* Rh (Fm-3m), Ti-N pair (Ti on Rh's site and interstitial N), 108-site supercell, 4.26 Å apart, sharing 1 host neighbour, N beside 6 Rh: PBEsol on rescaled r2SCAN geometries (remark: not checked against measurements; the interaction reaches far, so further shells and periodic images may matter) binding energy (positive if they attract) 0.087 eV